Calculations on C14H13N3O7 (space group P-1, no. 2) with r2SCAN+rVV10 yield a conduction-band effective mass of 22.00 mₑ. With r²SCAN, we obtain for stephanite (Ag5SbS4) a conduction-band effective mass of 0.28 mₑ. Calculations on Hf3Pd3Sb4 (space group I-43d, no. 220) with r²SCAN yield a conduction-band effective mass of 0.42 mₑ. With r2SCAN+rVV10, we obtain for RbInO (space group C2/m, no. 12) a conduction-band effective mass of 0.44 mₑ. Calculations on K2Li2HfS4 (space group C2/m, no. 12) with r²SCAN yield a conduction-band effective mass of 0.58 mₑ. With r2SCAN+U+rVV10, we obtain for Ba2FeO3Br (space group P4/nmm, no. 129) a conduction-band effective mass of 39.00 mₑ. Calculations on SbXeF7 (space group P21/c, no. 14) with r2SCAN+rVV10 yield a conduction-band effective mass of 2.60 mₑ. With r2SCAN+rVV10, we obtain for CuPuCl6 (space group C2/m, no. 12) a conduction-band effective mass of 6.10 mₑ. With r2SCAN+rVV10, we obtain for C8H12Br2O (space group P-1, no. 2) a conduction-band effective mass of 2.90 mₑ. With r2SCAN+rVV10, we obtain for Gd2PbAt2 (space group P-3m1, no. 164) a conduction-band effective mass of 0.37 mₑ. Calculations on RbHg2F5 (space group Cmcm, no. 63) with r²SCAN yield a conduction-band effective mass of 0.53 mₑ. Calculations on BaCuCmS3 (space group Cmcm, no. 63) with r²SCAN yield a conduction-band effective mass of 0.64 mₑ. Calculations on UHTe2 (space group R3m) with r2SCAN+rVV10 yield a conduction-band effective mass of 3.30 mₑ. With r²SCAN, we obtain for TaVO5 (space group Pnma, no. 62) a conduction-band effective mass of 0.78 mₑ. Calculations on SrIr2O6 (space group P-31m, no. 162) with HSE yield a conduction-band effective mass of 5.40 mₑ. Calculations on Na3U2TaN6 (space group C2/m, no. 12) with r²SCAN yield a conduction-band effective mass of 1.50 mₑ.